Simulation summary

Crystal, System, Functional, Remark, Difference in gas-referenced transition-state energy between the covered and clean surfaces (covered − clean) [eV]
HCOOH* dissociation to HCO* + OH* on Ru(0001) with 0.6 p-cymene/nm² preadsorbed, "1.59 nm² cell, cymene: p-cymene", optB88-vdW//rev-vdW-DF2, the same calculation in rev-vdW-DF2 missed its lab check on clean surfaces' barriers; the clean surface's cell may differ in width, 0.03